Q: What does PBE+D3(BJ) give for Ta on the W site (Ta(W)) in 2H-WSe2 (biaxial ε∥ = +0.8% on (0001), 12.5% Ta)?
A: The lattice constant a is 3.307 Å, the lattice constant c is 12.65 Å, the mean distance from the doped site to its 6 nearest neighbours is 2.564 Å and the change in volume per atom is -0.755 %.

Q: What does PBE give for AlB2-type TiB2 (space group P6/mmm)?
A: The lattice constant a is 3.033 Å, the lattice constant c is 3.225 Å, the density is 4.492 g/cm³, the mean distance to the nearest neighbour is 1.961 Å and the mean distance from Ti to its 12 nearest neighbours is 2.380 Å.
Measurements on TiB2 (P6/mmm) find a = 3.026 Å (hexagonal) and a density of 4.52 g/cm³ (hexagonal, theoretical density).

Task: estimate the PBEsol result for rhombohedral ordered Ga0.5Al0.5N (space group No. 166).
Answer: lattice constant a 2.925 Å, lattice constant c 14.33 Å, density 5.849 g/cm³, mean distance to the nearest neighbour 2.055 Å and shortest distance between two atoms 2.040 Å

Q: What does PBEsol give for tetragonal TiCdCu2S4 (space group No. 121)?
A: The lattice constant a is 5.437 Å, the lattice constant c is 10.55 Å, the density is 4.424 g/cm³, the mean distance to the nearest neighbour is 2.306 Å and the shortest distance between two atoms is 2.275 Å.